Cu4SnS4 (space group Pnma) by r2SCAN -> density 5.06 g/cm³ [measured: density 4.86 g/cm³]
CeTe (space group Pm-3m) by r2SCAN+rVV10 -> density 7.53 g/cm³